DFT results

Q: What does PET-OMAD-S (machine-learned potential) give for a neutral V_Hf center (site 4 of 4) in a sheet of Hf6Ta2TeSSe14 (pure-element reservoirs, 24-atom supercell)?
A: The defect formation energy is 5.34 eV.

Task: estimate the PET-MAD-S 1.6 (machine-learned potential) result for a neutral C_i center in Al-Cu compound AlCu (R-3m, No. 166) (32-atom simulation cell, Al-rich chemical potentials).
Answer: defect formation energy 1.78 eV

Task: estimate the r2SCAN result for a neutral Li_i center in InAl5As6 (indium aluminum arsenide) (P1, No. 1) (pure-element reservoirs, 24-atom supercell).
Answer: defect formation energy 0.59 eV

Task: estimate the SevenNet-l3i5+D3(BJ) (machine-learned potential) result for a neutral V_Al center in 2H-AlP (36-atom simulation cell, Al-rich chemical potentials).
Answer: defect formation energy 3.80 eV

Task: estimate the PET-MAD-S 1.6 (machine-learned potential) result for a neutral W-on-Se antisite (site 2 of 4) in W3MoSe8 (Pmm2) (24-atom cell, from the pure elements) (remark: doubtful: it includes the strain energy of another functional's geometry).
Answer: defect formation energy 5.22 eV

Q: What does PBE+D3 give for a neutral P_i center in NaSnP (sodium tin phosphide) (P63mc, No. 186) (pure-element reservoirs, 24-atom supercell) (remark: doubtful: it includes the strain energy of another functional's geometry)?
A: The defect formation energy is 1.35 eV.

Task: estimate the optB88-vdW result for a neutral V_Al center (site 1 of 3) in W-Al compound WAl5 (P6322, No. 182) (48-atom simulation cell, W-rich chemical potentials) (remark: doubtful: it includes the strain energy of another functional's geometry).
Answer: defect formation energy 1.19 eV

Q: What does MACE-MPA-0+D3(BJ) (machine-learned potential) give for a neutral V_As center (next to 4 Ga) in Ga5AlAs6 (gallium aluminum arsenide) (C222, No. 21) (pure-element reservoirs, 24-atom supercell)?
A: The defect formation energy is 2.80 eV.

Task: estimate the MACE-MPA-0 (machine-learned potential) result for a neutral V_Sb center in InGa2P2Sb (P3m1, No. 156) (pure-element reservoirs, 24-atom supercell).
Answer: defect formation energy -0.03 eV

Q: What does PBEsol give for a neutral Sc_Ta center in ScTaB4 (scandium tantalum boride) (Pmmm, No. 47) ((001) biaxial strain ε = -1.5% ({10-10} in hexagonal indices), 24-atom cell, elemental reference states) (remark: doubtful: it includes the strain energy of another functional's geometry)?
A: The defect formation energy is -0.08 eV.

Q: What does PET-MAD-S 1.6 (machine-learned potential) give for a neutral H_i center in ordered Hf0.5Ti0.5N (P4/mmm, No. 123) (pure-element reservoirs, 32-atom supercell)?
A: The defect formation energy is 1.61 eV.

Q: What does PBEsol give for a neutral H_i center in LiSi2N3 (Cmc21, No. 36) (pure-element reservoirs, 36-atom supercell)?
A: The defect formation energy is 2.86 eV.